Simulation summary

According to r2SCAN meta-GGA, a (2 1 1)-oriented FeV₂B₂ surface (P4/mbm) has a surface formation energy of 3.47 J m⁻².
According to r²SCAN+rVV10, a (0 1 0)-oriented monoclinic WO₃ surface (P2₁/c) has a surface formation energy of 1.19 J m⁻².
According to r2SCAN meta-GGA, the (001) surface of Gd5Pd2Sb (I4/mcm) has a surface formation energy of 0.81 J m⁻².
According to r2SCAN meta-GGA, the (30-31) surface of CaCu5-type YCu5 (P6/mmm) has a surface formation energy of 1.57 J m⁻².
At the r2SCAN meta-GGA level, the (21-30) surface of C40 TaSi2 (P6222) shows a surface formation energy of 2.35 J m⁻².
According to r2SCAN meta-GGA, a (0 1 0)-oriented In₈Bi₈CaSr₇Ba₈O₄₈ surface (P1) (remark: may be polar) has a surface formation energy of 1.08 J m⁻².
According to r2SCAN meta-GGA, a (0 0 1)-oriented Rh₃Cr₂ surface (I4/mmm) has a surface formation energy of 2.04 J m⁻².
At the r2SCAN meta-GGA level, the (110) surface of AgMg2AlS4 (Pmn21) shows a surface formation energy of 0.49 J m⁻².
At the r2SCAN meta-GGA level, a (1 1 1)-oriented ZnAu₂Hf surface (Fm-3m) shows a surface formation energy of 1.27 J m⁻².
According to r2SCAN meta-GGA, a (1 1 0)-oriented Lu₂Pb₂O₇ surface (Fd-3m) has a surface formation energy of 1.30 J m⁻².
At the r2SCAN meta-GGA level, a (20-21)-oriented AlPtHf surface (P-62m) shows a surface formation energy of 1.96 J m⁻².
At the r2SCAN meta-GGA level, a (10-10)-oriented Ni₁₅MoSi₂₄ surface (P3m1) (spin-paired calculation) shows a surface formation energy of 1.50 J m⁻².
At the r2SCAN meta-GGA level, a (0 0 1)-oriented Sn₁₆Cu₁₉ surface (P1) shows a surface formation energy of 0.89 J m⁻².
At the r2SCAN meta-GGA level, a (2 3 0)-oriented wurtzite-stannite HgCu₂SiS₄ surface (remark: perhaps lowered by a distortion) shows a surface formation energy of 0.31 J m⁻².
According to DFT (PBEsol), a (1 1 1)-oriented CrV surface (Pm-3m) (spin-paired calculation) has a surface formation energy of 3.56 J m⁻².
At the r2SCAN meta-GGA level, the (001) surface of La4Pd3Cu (Pmm2) shows a surface formation energy of 0.71 J m⁻².
According to r2SCAN meta-GGA, a (1 -1 0)-oriented Ga₂₀La₁₂O₄₇Se surface (P1) has a surface formation energy of 1.21 J m⁻².
According to DFT-LDA, a (11-22)-oriented Ta₂MgN₃ surface (P6₃/mcm) has a surface formation energy of 2.78 J m⁻².
According to r2SCAN meta-GGA, the (100) surface of SrMgSi (Pnma) has a surface formation energy of 0.81 J m⁻².
According to r²SCAN+rVV10, the (001) surface of Nb2Se (P4/nmm) has a surface formation energy of 0.27 J m⁻².
At the r2SCAN meta-GGA level, a (20-21)-oriented Pt₇Mg₁₂Ca₂ surface (P-6) shows a surface formation energy of 1.08 J m⁻².
At the r2SCAN meta-GGA level, a (0 0 1)-oriented NiIr₂Si surface (I4/mcm) shows a surface formation energy of 2.74 J m⁻².
At the r²SCAN+rVV10 level, a (1 0 0)-oriented ScLiO₂ surface (I4₁/amd) shows a surface formation energy of 1.21 J m⁻².
At the r²SCAN+rVV10 level, a (21-30)-oriented TaRaSe₃ surface (P6₃/mmc) shows a surface formation energy of 0.49 J m⁻².